Relaxed structures from a DFT study of Mo on Al's site in Al2SbAs (P-4m2)

They can include metastable forms and reference structures, such as a clean host or a free molecule. Learned potentials proposed many of the starting structures, and made any amorphous part.

A periodic cell (Al23As12MoSb12, charge +1, net moment 2 μB), relaxed in HSE06:
48
Lattice="-4.1789 -8.3578 -5.9181 4.1789 -8.3578 5.9181 -8.3578 4.1789 5.9181" pbc="T T T"
As -6.326 -6.269 -2.956
Al -2.106 -12.555 -1.604
Al -6.272 -8.392 -1.601
Al -2.092 -8.388 -1.58
Al -6.271 -4.153 -1.601
Al -2.093 -4.144 -1.581
Sb 0.014 -16.663 0.018
Sb -4.188 -8.354 -0.008
Sb -8.357 -4.189 -0.001
Sb -4.187 -4.186 -0.006
Al -0.001 -10.466 1.632
Al -4.184 -10.443 1.576
Al -8.351 -6.28 1.586
Al -4.18 -6.273 1.589
Al 0 -6.267 1.588
Al -8.307 -2.087 1.561
Al -4.181 -2.097 1.582
Al 0.01 -2.069 1.632
Mo 0.002 -14.621 1.707
As -6.273 -10.444 2.939
As -2.087 -6.27 2.944
As -2.094 -2.101 2.947
As -2.104 -10.441 2.952
As -10.427 -6.278 2.967
As -6.273 -6.279 2.955
As -10.386 -2.091 2.978
As -6.256 -2.095 2.963
Al -6.243 -12.517 4.294
Al -6.24 -8.372 4.299
Al -2.092 -8.35 4.305
Al 2.071 -8.339 4.314
Al -6.268 -4.19 4.312
Al -2.097 -4.186 4.305
Al -6.268 0.001 4.313
Sb -8.344 -8.404 5.932
Sb -0.008 -8.366 5.912
Sb -4.171 -8.347 5.915
Sb -8.353 -4.202 5.92
Sb -4.179 -4.179 5.907
Sb -0.01 -4.172 5.907
Sb -8.353 0.025 5.92
Sb -4.179 -0.002 5.91
Al -4.188 -6.257 7.5
Al -0.061 -6.265 7.473
Al -4.183 -2.093 7.492
As -6.258 -6.256 8.883
As -2.11 -6.261 8.881
As -6.263 -2.089 8.869

A periodic cell (Al23As12MoSb12, net moment 3 μB), relaxed in HSE06:
48
Lattice="-4.1789 -8.3578 -5.9181 4.1789 -8.3578 5.9181 -8.3578 4.1789 5.9181" pbc="T T T"
Mo -4.166 -6.261 -4.04
As -6.474 -6.276 -3.02
Al -2.077 -12.553 -1.575
Al -6.302 -8.355 -1.642
Al -2.047 -8.351 -1.607
Al -6.31 -4.196 -1.647
Al -2.055 -4.187 -1.606
Sb -4.188 -8.34 -0.061
Sb -4.19 -4.203 -0.061
Sb 0.008 -12.649 0.047
Sb -8.346 -8.363 0.009
Sb -8.35 -4.18 0.003
Sb 0.014 -4.148 0.019
Sb -0.002 -16.592 0.053
Al -4.202 -10.432 1.545
Al -4.135 -2.107 1.542
Al -0.012 -10.503 1.61
Al -8.344 -6.272 1.595
Al -4.185 -6.273 1.561
Al 0.006 -6.269 1.587
Al -8.206 -2.086 1.569
Al 0.04 -2.032 1.607
As -6.271 -10.439 2.945
As -2.125 -10.45 2.93
As -2.094 -6.268 2.929
As -10.228 -2.09 2.945
As -2.07 -2.094 2.928
As 2.067 -10.442 2.982
As -10.416 -6.274 2.981
As -6.258 -6.284 2.961
As 2.084 -6.271 2.969
As -6.17 -2.094 2.962
Al -6.282 -12.503 4.339
Al -6.27 -8.375 4.336
Al -2.106 -8.358 4.286
Al 2.09 -8.343 4.347
Al -6.255 -4.188 4.314
Al -2.1 -4.177 4.29
Al -6.258 0 4.324
Sb -0.03 -8.357 5.898
Sb -4.167 -8.349 5.917
Sb -8.339 -4.214 5.934
Sb -4.174 -4.179 5.917
Sb -0.023 -4.181 5.896
Al -4.232 -6.261 7.514
Al -0.172 -6.266 7.479
Al -4.192 -2.094 7.513
As -2.183 -6.252 8.909

A periodic cell (Al23As12MoSb12, charge +3), relaxed in HSE06 with forces of up to 0.17 eV/Å left:
48
Lattice="-4.1789 -8.3578 -5.9181 4.1789 -8.3578 5.9181 -8.3578 4.1789 5.9181" pbc="T T T"
As -6.261 -6.264 -3.013
Al -2.153 -12.556 -1.622
Al -6.253 -8.427 -1.583
Al -2.112 -8.398 -1.568
Al -6.244 -4.122 -1.588
Al -2.117 -4.116 -1.573
Sb 0.018 -16.588 0.048
Sb -4.185 -12.518 0.012
Sb -4.189 -8.347 0.006
Sb -8.357 -4.213 -0.01
Sb -4.189 -4.207 0.019
Sb 0.004 -12.658 0.09
Al -8.267 -2.091 1.534
Al -4.176 -10.434 1.59
Al -8.349 -6.296 1.583
Al -4.187 -6.287 1.618
Al -0.013 -6.263 1.595
Al -4.192 -2.114 1.592
Mo 0.007 -14.651 1.706
Al -0.003 -10.42 1.671
Al 0.001 -2.112 1.682
As -6.288 -10.433 2.928
As -10.422 -2.073 2.909
As -2.103 -10.434 2.961
As -10.413 -6.274 2.967
As -6.294 -6.282 2.966
As -2.086 -6.279 2.951
As -6.263 -2.097 2.972
As -2.104 -2.107 2.951
Al -6.197 -12.512 4.25
Al -6.215 -8.374 4.283
Al -2.09 -8.345 4.317
Al 2.017 -8.324 4.285
Al -6.262 -4.193 4.306
Al -2.088 -4.205 4.306
Al -6.273 -0.004 4.307
Sb -0.009 -8.385 5.933
Sb -4.179 -8.337 5.925
Sb -8.349 -4.194 5.902
Sb -4.175 -4.175 5.888
Sb -8.36 0.03 5.905
Sb -4.18 0.011 5.881
Al -0.085 -6.27 7.462
Al -4.18 -6.238 7.487
Al -4.173 -2.093 7.46
As -6.24 -2.073 8.849
As -2.119 -6.269 8.886
As -6.241 -6.242 8.88

A periodic cell (Al23As12MoSb12, charge +3), relaxed in HSE06 with forces of up to 0.14 eV/Å left:
48
Lattice="-4.1789 -8.3578 -5.9181 4.1789 -8.3578 5.9181 -8.3578 4.1789 5.9181" pbc="T T T"
As -6.315 -6.272 -2.96
Al -2.085 -12.552 -1.603
Al -6.269 -8.389 -1.622
Al -2.065 -8.382 -1.597
Al -6.265 -4.159 -1.621
Al -2.069 -4.145 -1.596
Sb 0.001 -16.682 0.013
Sb 0.005 -12.586 0.022
Sb -0.001 -8.38 0.004
Sb -4.178 -8.345 -0.044
Sb -8.352 -4.195 -0.034
Sb -4.179 -4.192 -0.039
Al -0.005 -10.468 1.606
Al -4.185 -10.439 1.627
Al -8.363 -6.282 1.635
Al -4.183 -6.274 1.647
Al 0 -6.263 1.564
Al -8.303 -2.086 1.606
Al -4.17 -2.099 1.625
Al 0.016 -2.07 1.61
Mo 0.009 -14.638 1.684
As -2.095 -10.441 2.946
As -2.076 -6.267 2.94
As -2.079 -2.1 2.943
As -6.273 -10.443 2.951
As 2.084 -10.431 2.959
As -10.439 -6.279 2.968
As -6.283 -6.281 2.963
As 2.076 -6.263 2.952
As -10.383 -2.085 2.966
As -6.249 -2.096 2.966
Al -6.273 -12.517 4.312
Al -6.277 -8.372 4.317
Al -2.087 -8.352 4.287
Al 2.087 -8.336 4.307
Al -6.297 -4.19 4.317
Al -2.087 -4.182 4.288
Al -6.291 -0.002 4.319
Sb -0.007 -8.368 5.885
Sb -4.174 -8.331 5.881
Sb -4.181 -4.174 5.872
Sb -0.006 -4.165 5.884
Sb -8.357 0.027 5.917
Sb -4.18 -0.012 5.878
Al -0.048 -6.263 7.517
Al -4.191 -6.254 7.562
Al -4.191 -2.097 7.559
As -2.105 -6.26 8.889

A periodic cell (Al23As12MoSb12, charge -3, net moment 2 μB), relaxed in HSE06 with forces of up to 0.12 eV/Å left:
48
Lattice="-4.1789 -8.3578 -5.9181 4.1789 -8.3578 5.9181 -8.3578 4.1789 5.9181" pbc="T T T"
Mo -4.17 -6.273 -4.118
As -2.102 -10.402 -2.97
As -6.379 -6.274 -2.896
Al -2.036 -12.526 -1.655
Al -6.274 -8.342 -1.592
Al -2.075 -8.327 -1.609
Al -6.301 -4.191 -1.598
Al -2.082 -4.19 -1.603
Sb -0.034 -16.551 -0.016
Sb -4.133 -12.557 -0.02
Sb -8.365 -8.354 0.028
Sb 0.003 -8.399 0.022
Sb -4.167 -8.344 0.002
Sb -8.397 -4.151 0.002
Sb -4.18 -4.172 -0.008
Sb -0.002 -4.137 0.03
Al -0.014 -10.578 1.528
Al 0.011 -1.964 1.545
Al -4.176 -10.46 1.576
Al -4.171 -6.252 1.596
Al -0.002 -6.271 1.567
Al -8.367 -6.239 1.601
Al -8.318 -2.085 1.623
Al -4.135 -2.079 1.595
As -6.263 -10.453 2.937
As -2.086 -10.467 2.943
As 2.051 -10.494 2.928
As 2.069 -6.284 2.94
As -2.08 -6.27 2.961
As -6.26 -6.244 2.951
As -10.328 -2.079 3.022
As -6.209 -2.08 2.959
As -2.055 -2.077 2.966
Al -6.327 -12.541 4.305
Al -6.313 -8.358 4.293
Al -2.084 -8.378 4.31
Al 2.121 -8.395 4.27
Al -6.267 -4.167 4.318
Al -2.062 -4.173 4.317
Al -6.272 0.005 4.327
Sb -8.366 -8.535 5.893
Sb -4.195 -8.378 5.891
Sb 0.026 -8.356 5.896
Sb -4.167 -4.181 5.919
Al -4.214 -6.292 7.504
Al -0.038 -6.281 7.527
Al -4.195 -2.088 7.526
As -2.137 -6.285 8.864

A periodic cell (Al23As12MoSb12, charge -3, net moment 4 μB), relaxed in HSE06 with forces of up to 0.14 eV/Å left:
48
Lattice="-4.1789 -8.3578 -5.9181 4.1789 -8.3578 5.9181 -8.3578 4.1789 5.9181" pbc="T T T"
Mo -4.186 -6.264 -4.029
As -2.107 -10.4 -2.976
As -6.491 -6.262 -2.883
Al -2.051 -12.511 -1.644
Al -6.284 -8.324 -1.605
Al -2.055 -8.323 -1.608
Al -6.303 -4.198 -1.608
Al -2.062 -4.201 -1.605
Sb -4.151 -12.544 -0.024
Sb -8.36 -8.362 0.036
Sb 0.012 -8.395 0.039
Sb -4.168 -8.341 -0.02
Sb -4.176 -4.178 -0.029
Sb -8.384 -4.148 0.012
Sb 0.002 -4.144 0.048
Al -0.007 -10.566 1.528
Al 0.016 -1.976 1.54
Al -4.182 -10.445 1.569
Al -4.171 -6.252 1.578
Al 0.009 -6.272 1.577
Al -8.367 -6.243 1.597
Al -8.287 -2.082 1.62
Al -4.135 -2.095 1.584
As -6.264 -10.458 2.945
As -2.088 -10.467 2.934
As 2.05 -10.496 2.928
As -6.251 -6.249 2.941
As -2.082 -6.27 2.956
As 2.074 -6.287 2.961
As -10.243 -2.081 3.043
As -6.196 -2.081 2.972
As -2.055 -2.069 2.955
Al -6.308 -12.555 4.314
Al -6.307 -8.352 4.295
Al -2.09 -8.38 4.303
Al 2.12 -8.407 4.286
Al -6.272 -4.175 4.322
Al -2.072 -4.165 4.309
Al -6.272 0.006 4.339
Sb -8.376 -12.447 5.873
Sb -8.367 -8.454 5.86
Sb -4.193 -8.373 5.892
Sb 0.017 -8.371 5.888
Sb -4.17 -4.18 5.918
Al -4.221 -6.289 7.497
Al -0.078 -6.283 7.496
Al -4.198 -2.093 7.53
As -2.143 -6.288 8.859

A periodic cell (Al23As12MoSb12, charge -2, net moment 5 μB), relaxed in HSE06:
48
Lattice="-4.1789 -8.3578 -5.9181 4.1789 -8.3578 5.9181 -8.3578 4.1789 5.9181" pbc="T T T"
As -6.518 -6.339 -2.914
Al -6.249 -4.255 -1.683
Al -2.063 -12.51 -1.643
Al -6.309 -8.371 -1.601
Al -2.039 -8.337 -1.601
Al -2.072 -4.234 -1.638
Sb -8.364 -8.38 0.048
Sb 0.02 -8.381 0.045
Sb -4.175 -8.344 -0.04
Sb -8.327 -4.157 -0.026
Sb -4.17 -4.193 -0.047
Sb -0.011 -4.126 0.028
Sb -0.011 -16.533 0.065
Al 0.022 -1.973 1.539
Al -0.002 -10.543 1.556
Al -4.197 -10.448 1.552
Al -4.165 -6.257 1.559
Al 0.014 -6.25 1.574
Al -8.353 -6.237 1.58
Al -8.273 -2.106 1.605
Al -4.136 -2.108 1.569
Mo -0.036 -14.43 1.91
As -2.104 -10.48 2.916
As -2.08 -6.284 2.946
As -10.451 -6.228 2.936
As -6.24 -6.247 2.931
As -2.06 -2.099 2.942
As -6.264 -10.462 2.954
As 2.054 -10.48 2.963
As 2.071 -6.29 2.977
As -10.251 -2.12 3.002
As -6.189 -2.085 2.966
Al -2.097 -8.397 4.293
Al 2.147 -8.387 4.344
Al -6.275 -8.345 4.291
Al -6.266 -4.175 4.326
Al -2.076 -4.185 4.306
Al -6.273 0.002 4.345
Al -6.32 -12.538 4.371
Sb -8.354 -8.385 5.828
Sb -4.181 -8.376 5.908
Sb -0.001 -8.372 5.889
Sb -4.167 -4.184 5.923
Sb 0.02 -4.203 5.899
Al -4.238 -6.287 7.513
Al -0.127 -6.293 7.505
Al -4.201 -2.104 7.546
As -2.177 -6.273 8.89

A periodic cell (Al23As12MoSb12, charge -1, net moment 2 μB), relaxed in HSE06 with forces of up to 0.13 eV/Å left:
48
Lattice="-4.1789 -8.3578 -5.9181 4.1789 -8.3578 5.9181 -8.3578 4.1789 5.9181" pbc="T T T"
Mo -4.172 -6.264 -3.971
As -6.481 -6.276 -2.991
Al -6.299 -8.36 -1.655
Al -6.312 -4.19 -1.658
Al -2.031 -12.547 -1.569
Al -2.044 -8.351 -1.624
Al -2.055 -4.187 -1.625
Sb -4.184 -8.338 -0.065
Sb -4.187 -4.2 -0.068
Sb -8.343 -8.37 0.007
Sb 0.013 -8.387 0.017
Sb -8.361 -4.17 -0.008
Sb 0.006 -4.151 0.019
Sb -0.004 -16.525 0.097
Sb 0.004 -12.718 0.093
Al -4.204 -10.432 1.545
Al -4.125 -2.106 1.539
Al -0.01 -10.53 1.561
Al -8.347 -6.264 1.587
Al -4.185 -6.268 1.559
Al 0.012 -6.267 1.578
Al -8.225 -2.085 1.572
Al 0.049 -2.006 1.559
As -6.273 -10.439 2.948
As -2.116 -10.442 2.919
As -2.091 -6.269 2.929
As -2.054 -2.103 2.919
As 2.053 -10.441 2.972
As -10.42 -6.275 2.971
As -6.259 -6.28 2.96
As 2.08 -6.272 2.978
As -10.228 -2.092 2.962
As -6.168 -2.092 2.952
Al -6.317 -8.372 4.349
Al -2.103 -8.363 4.288
Al -6.261 -4.181 4.313
Al -2.09 -4.175 4.291
Al -6.265 -0.002 4.325
Al -6.327 -12.507 4.353
Al 2.136 -8.352 4.353
Sb -4.181 -8.35 5.905
Sb -0.011 -8.356 5.889
Sb -4.173 -4.181 5.915
Sb -0.003 -4.183 5.892
Al -4.24 -6.268 7.516
Al -0.158 -6.269 7.488
Al -4.198 -2.095 7.521
As -2.185 -6.256 8.905

A periodic cell (Al23As12MoSb12, charge -1, net moment 4 μB), relaxed in HSE06 with forces of up to 0.13 eV/Å left:
48
Lattice="-4.1789 -8.3578 -5.9181 4.1789 -8.3578 5.9181 -8.3578 4.1789 5.9181" pbc="T T T"
Mo -4.167 -6.272 -4.092
As -6.473 -6.277 -2.924
Al -2.069 -12.532 -1.616
Al -6.302 -8.336 -1.601
Al -2.039 -8.328 -1.577
Al -6.322 -4.208 -1.603
Al -2.047 -4.198 -1.573
Sb -8.365 -8.365 0.032
Sb -4.177 -8.345 -0.039
Sb -8.385 -4.157 0.02
Sb -4.183 -4.18 -0.047
Sb 0.026 -4.131 0.043
Al -4.191 -10.445 1.545
Al -0.011 -10.555 1.577
Al -8.354 -6.256 1.595
Al -4.176 -6.258 1.552
Al 0.009 -6.271 1.575
Al -8.27 -2.078 1.609
Al -4.135 -2.093 1.556
Al 0.039 -1.987 1.585
As -2.113 -10.47 2.938
As -6.265 -10.448 2.935
As -6.247 -6.258 2.941
As -2.09 -6.268 2.934
As -2.062 -2.071 2.943
As 2.057 -10.483 2.966
As 2.075 -6.279 2.962
As -10.429 -6.233 2.976
As -10.245 -2.083 3.034
As -6.187 -2.088 2.96
Al -6.291 -12.526 4.318
Al -6.275 -8.359 4.299
Al -2.104 -8.369 4.291
Al 2.084 -8.375 4.306
Al -6.257 -4.18 4.32
Al -2.086 -4.169 4.296
Al -6.262 0.003 4.331
Sb -8.381 -12.429 5.881
Sb -8.35 -8.473 5.87
Sb -4.185 -8.363 5.904
Sb -0.014 -8.356 5.887
Sb -4.168 -4.183 5.917
Sb 0.004 -4.19 5.887
Sb -8.327 -4.232 5.957
Al -4.232 -6.278 7.506
Al -0.107 -6.273 7.497
Al -4.199 -2.097 7.521
As -2.162 -6.271 8.877

A periodic cell (Al23As12MoSb12, charge +1, net moment 2 μB), relaxed in DD-RSH-CAM:
48
Lattice="-4.1789 -8.3578 -5.9181 4.1789 -8.3578 5.9181 -8.3578 4.1789 5.9181" pbc="T T T"
As -6.33 -6.27 -2.956
Al -2.107 -12.555 -1.604
Al -6.273 -8.391 -1.603
Al -2.092 -8.387 -1.582
Al -6.271 -4.154 -1.603
Al -2.093 -4.146 -1.582
Sb -4.189 -8.354 -0.008
Sb -8.357 -4.188 0
Sb -4.188 -4.187 -0.006
Al -0.002 -10.465 1.634
Al -4.184 -10.443 1.577
Al -8.352 -6.28 1.587
Al -4.18 -6.273 1.589
Al 0 -6.267 1.589
Al -8.307 -2.087 1.563
Al -4.18 -2.097 1.582
Al 0.01 -2.07 1.635
Mo 0.002 -14.62 1.706
As -6.273 -10.445 2.938
As -2.087 -6.27 2.943
As -2.095 -2.1 2.948
As -2.104 -10.441 2.953
As -10.426 -6.278 2.968
As -6.273 -6.279 2.954
As -10.383 -2.091 2.979
As -6.255 -2.095 2.964
Al -6.242 -12.517 4.293
Al -6.239 -8.372 4.298
Al -2.092 -8.35 4.304
Al 2.071 -8.339 4.314
Al -6.268 -4.19 4.311
Al -2.097 -4.186 4.304
Al -6.268 0.001 4.311
Sb -8.343 -12.489 5.935
Sb -8.343 -8.398 5.93
Sb -0.009 -8.366 5.913
Sb -4.17 -8.347 5.915
Sb -8.353 -4.202 5.92
Sb -4.179 -4.179 5.907
Sb -0.011 -4.172 5.907
Sb -8.353 0.025 5.92
Sb -4.179 -0.002 5.91
Al -4.189 -6.257 7.5
Al -0.062 -6.265 7.474
Al -4.183 -2.093 7.493
As -6.257 -6.256 8.883
As -2.112 -6.261 8.881
As -6.263 -2.089 8.869

A periodic cell (Al23As12MoSb12, net moment 3 μB), relaxed in DD-RSH-CAM:
48
Lattice="-4.1789 -8.3578 -5.9181 4.1789 -8.3578 5.9181 -8.3578 4.1789 5.9181" pbc="T T T"
Mo -4.167 -6.26 -4.028
As -6.488 -6.277 -3.023
Al -6.311 -4.199 -1.65
Al -2.077 -12.553 -1.575
Al -6.304 -8.353 -1.645
Al -2.046 -8.348 -1.609
Al -2.054 -4.189 -1.608
Sb -4.188 -8.34 -0.062
Sb -4.191 -4.204 -0.062
Sb 0.009 -12.648 0.047
Sb -8.346 -8.363 0.009
Sb -8.35 -4.18 0.003
Sb -0.001 -16.593 0.054
Al -4.202 -10.431 1.545
Al -4.132 -2.108 1.542
Al -0.012 -10.503 1.612
Al -8.344 -6.272 1.596
Al -4.186 -6.273 1.562
Al 0.006 -6.269 1.588
Al -8.196 -2.086 1.568
Al 0.041 -2.032 1.608
As -2.125 -10.451 2.931
As -6.271 -10.439 2.944
As -2.094 -6.268 2.929
As -10.215 -2.09 2.942
As -2.068 -2.093 2.928
As 2.065 -10.442 2.984
As -10.416 -6.274 2.982
As -6.258 -6.285 2.961
As 2.084 -6.271 2.97
As -6.164 -2.095 2.964
Al -6.281 -12.503 4.339
Al -6.27 -8.375 4.335
Al -2.106 -8.358 4.284
Al 2.091 -8.344 4.347
Al -6.254 -4.189 4.313
Al -2.1 -4.176 4.288
Al -6.257 0 4.324
Sb -0.03 -8.357 5.898
Sb -4.167 -8.348 5.916
Sb -8.339 -4.214 5.934
Sb -4.174 -4.179 5.917
Sb -0.023 -4.18 5.896
Sb -8.343 0.031 5.937
Al -4.235 -6.261 7.514
Al -0.182 -6.266 7.478
Al -4.192 -2.094 7.513
As -2.189 -6.252 8.912

A periodic cell (Al23As12MoSb12, charge +3), relaxed in DD-RSH-CAM:
48
Lattice="-4.1789 -8.3578 -5.9181 4.1789 -8.3578 5.9181 -8.3578 4.1789 5.9181" pbc="T T T"
As -6.27 -6.265 -3.01
Al -2.153 -12.555 -1.625
Al -6.259 -8.427 -1.581
Al -2.107 -8.401 -1.565
Al -6.247 -4.123 -1.586
Al -2.113 -4.114 -1.567
Sb 0.018 -16.597 0.042
Sb -4.184 -12.519 0.011
Sb -4.19 -8.35 0.002
Sb -8.358 -4.213 -0.007
Sb -4.191 -4.203 0.02
Sb 0.004 -12.648 0.088
Al -8.262 -2.092 1.536
Al -4.173 -10.435 1.589
Al -8.35 -6.296 1.583
Al -4.186 -6.287 1.615
Al -0.014 -6.264 1.593
Al -4.191 -2.111 1.593
Mo 0.009 -14.648 1.714
Al -0.004 -10.413 1.672
Al 0 -2.118 1.679
As -6.285 -10.434 2.928
As -10.413 -2.074 2.918
As -2.103 -10.434 2.966
As -10.416 -6.273 2.965
As -6.294 -6.279 2.964
As -2.087 -6.278 2.952
As -6.26 -2.099 2.975
As -2.103 -2.107 2.953
Al -6.192 -12.515 4.247
Al -6.215 -8.372 4.28
Al -2.086 -8.343 4.318
Al 2.014 -8.324 4.281
Al -6.264 -4.193 4.308
Al -2.088 -4.204 4.306
Al -6.275 -0.005 4.307
Sb -0.006 -8.385 5.934
Sb -4.179 -8.34 5.922
Sb -8.345 -4.192 5.902
Sb -4.176 -4.176 5.888
Sb -8.355 0.027 5.904
Sb -4.187 0.014 5.88
Al -0.092 -6.271 7.462
Al -4.183 -6.24 7.484
Al -4.171 -2.09 7.459
As -6.241 -2.072 8.846
As -2.125 -6.271 8.886
As -6.242 -6.244 8.881

A periodic cell (Al23As12MoSb12, charge +3), relaxed in DD-RSH-CAM with forces of up to 0.13 eV/Å left:
48
Lattice="-4.1789 -8.3578 -5.9181 4.1789 -8.3578 5.9181 -8.3578 4.1789 5.9181" pbc="T T T"
As -2.088 -10.455 -2.952
As -6.329 -6.274 -2.955
Al -2.078 -12.552 -1.612
Al -6.273 -8.398 -1.619
Al -2.064 -8.384 -1.595
Al -6.273 -4.158 -1.618
Al -2.062 -4.152 -1.594
Sb 0.012 -16.673 0.015
Sb 0.006 -12.577 0.012
Sb -0.002 -8.386 0.008
Sb -4.181 -8.348 -0.046
Sb -8.361 -4.19 -0.027
Sb -4.179 -4.186 -0.042
Sb 0.002 -4.15 0.007
Al 0.004 -10.473 1.611
Al -4.175 -10.441 1.617
Al -8.369 -6.28 1.634
Al -4.184 -6.275 1.641
Al 0.001 -6.268 1.565
Al -8.304 -2.076 1.606
Al -4.173 -2.102 1.636
Al 0.01 -2.064 1.61
Mo 0.003 -14.623 1.69
As -6.265 -10.439 2.944
As -2.088 -10.447 2.947
As -2.076 -6.274 2.937
As -2.079 -2.106 2.945
As 2.088 -10.435 2.966
As -6.282 -6.274 2.961
As 2.08 -6.266 2.95
As -10.376 -2.091 2.975
As -6.252 -2.091 2.973
Al -6.271 -12.508 4.303
Al -6.275 -8.367 4.307
Al -2.086 -8.357 4.287
Al 2.1 -8.34 4.306
Al -6.3 -4.187 4.319
Al -2.09 -4.196 4.288
Al -6.295 0.006 4.319
Sb 0 -8.374 5.882
Sb -4.174 -8.334 5.879
Sb -4.182 -4.171 5.871
Sb 0.001 -4.178 5.878
Sb -4.183 -0.006 5.88
Al -0.061 -6.268 7.527
Al -4.196 -6.251 7.551
Al -4.187 -2.096 7.553
As -2.117 -6.256 8.892

A periodic cell (Al23As12MoSb12, charge -3, net moment 2 μB), relaxed in DD-RSH-CAM with forces of up to 0.12 eV/Å left:
48
Lattice="-4.1789 -8.3578 -5.9181 4.1789 -8.3578 5.9181 -8.3578 4.1789 5.9181" pbc="T T T"
Mo -4.167 -6.269 -4.104
As -2.104 -10.4 -2.972
As -6.39 -6.276 -2.895
Al -2.036 -12.525 -1.66
Al -6.277 -8.343 -1.593
Al -2.073 -8.329 -1.607
Al -6.302 -4.191 -1.602
Al -2.083 -4.19 -1.604
Sb -0.036 -16.544 -0.015
Sb -4.131 -12.556 -0.021
Sb -8.365 -8.356 0.03
Sb 0.003 -8.402 0.026
Sb -4.168 -8.344 0.002
Sb -8.396 -4.153 0.001
Sb -4.182 -4.171 -0.009
Sb -0.004 -4.136 0.032
Al -0.016 -10.584 1.53
Al 0.008 -1.961 1.546
Al -4.176 -10.46 1.577
Al -4.171 -6.251 1.596
Al -0.004 -6.27 1.569
Al -8.366 -6.241 1.603
Al -8.31 -2.085 1.619
Al -4.134 -2.079 1.595
As -6.264 -10.453 2.938
As -2.087 -10.467 2.942
As 2.049 -10.496 2.926
As 2.068 -6.284 2.94
As -2.081 -6.27 2.961
As -6.259 -6.243 2.951
As -10.313 -2.081 3.025
As -6.207 -2.08 2.961
As -2.056 -2.077 2.966
Al -6.328 -12.54 4.305
Al -6.312 -8.356 4.29
Al -2.082 -8.378 4.307
Al 2.123 -8.396 4.265
Al -6.267 -4.167 4.32
Al -2.06 -4.173 4.314
Al -6.272 0.005 4.328
Sb -8.367 -8.541 5.888
Sb -4.193 -8.375 5.89
Sb 0.029 -8.357 5.894
Sb -4.164 -4.18 5.918
Al -4.215 -6.289 7.505
Al -0.043 -6.281 7.524
Al -4.195 -2.09 7.528
As -2.137 -6.284 8.866

A periodic cell (Al23As12MoSb12, charge -3, net moment 4 μB), relaxed in DD-RSH-CAM with forces of up to 0.14 eV/Å left:
48
Lattice="-4.1789 -8.3578 -5.9181 4.1789 -8.3578 5.9181 -8.3578 4.1789 5.9181" pbc="T T T"
Mo -4.187 -6.256 -4.015
As -2.108 -10.398 -2.976
As -6.502 -6.264 -2.881
Al -2.051 -12.51 -1.647
Al -6.29 -8.325 -1.604
Al -2.05 -8.323 -1.606
Al -6.307 -4.199 -1.609
Al -2.058 -4.202 -1.605
Sb -4.15 -12.544 -0.025
Sb -8.362 -8.363 0.04
Sb 0.014 -8.395 0.042
Sb -4.169 -8.341 -0.023
Sb -4.176 -4.178 -0.033
Sb -8.386 -4.148 0.014
Sb 0.004 -4.144 0.049
Al -0.008 -10.567 1.527
Al 0.017 -1.975 1.538
Al -4.184 -10.444 1.567
Al -4.17 -6.252 1.576
Al 0.009 -6.271 1.579
Al -8.366 -6.243 1.599
Al -8.28 -2.081 1.621
Al -4.132 -2.096 1.583
As -6.264 -10.458 2.945
As -2.088 -10.469 2.932
As 2.048 -10.498 2.928
As -6.249 -6.25 2.94
As -2.083 -6.271 2.956
As 2.074 -6.288 2.963
As -10.233 -2.082 3.045
As -6.192 -2.082 2.972
As -2.054 -2.068 2.955
Al -6.31 -12.555 4.313
Al -6.307 -8.351 4.292
Al -2.09 -8.381 4.3
Al 2.121 -8.409 4.285
Al -6.271 -4.176 4.321
Al -2.071 -4.166 4.307
Al -6.271 0.007 4.337
Sb -8.377 -12.442 5.874
Sb -8.368 -8.453 5.856
Sb -4.192 -8.373 5.892
Sb 0.017 -8.372 5.887
Sb -4.168 -4.18 5.917
Al -4.223 -6.289 7.497
Al -0.084 -6.284 7.495
Al -4.199 -2.095 7.533
As -2.146 -6.287 8.86

A periodic cell (Al23As12MoSb12, charge -2, net moment 5 μB), relaxed in DD-RSH-CAM:
48
Lattice="-4.1789 -8.3578 -5.9181 4.1789 -8.3578 5.9181 -8.3578 4.1789 5.9181" pbc="T T T"
As -6.528 -6.34 -2.911
Al -6.255 -4.255 -1.68
Al -2.063 -12.509 -1.647
Al -6.314 -8.373 -1.599
Al -2.035 -8.339 -1.6
Al -2.067 -4.235 -1.637
Sb -4.17 -4.192 -0.051
Sb 0.021 -8.378 0.048
Sb -4.175 -8.344 -0.042
Sb -8.33 -4.157 -0.025
Sb -0.008 -4.125 0.029
Sb -0.01 -16.529 0.064
Sb -8.366 -8.38 0.051
Al 0.021 -1.972 1.537
Al -0.003 -10.541 1.554
Al -4.197 -10.448 1.552
Al -4.164 -6.257 1.558
Al -8.353 -6.237 1.582
Al 0.014 -6.249 1.577
Al -8.267 -2.106 1.605
Al -4.135 -2.108 1.569
Mo -0.037 -14.426 1.919
As -2.104 -10.481 2.915
As -2.081 -6.285 2.947
As -10.452 -6.227 2.935
As -6.238 -6.247 2.93
As -2.059 -2.099 2.942
As -6.264 -10.462 2.955
As 2.051 -10.482 2.963
As 2.071 -6.292 2.979
As -10.244 -2.121 3.003
As -6.186 -2.086 2.967
Al -2.097 -8.398 4.291
Al 2.149 -8.39 4.342
Al -6.274 -8.344 4.288
Al -6.266 -4.176 4.326
Al -2.076 -4.186 4.305
Al -6.272 0.002 4.344
Al -6.321 -12.539 4.369
Sb -8.353 -8.383 5.824
Sb -4.181 -8.377 5.908
Sb 0.001 -8.372 5.888
Sb -4.167 -4.183 5.924
Sb 0.021 -4.203 5.898
Al -4.241 -6.287 7.514
Al -0.133 -6.294 7.504
Al -4.201 -2.105 7.548
As -2.18 -6.273 8.89
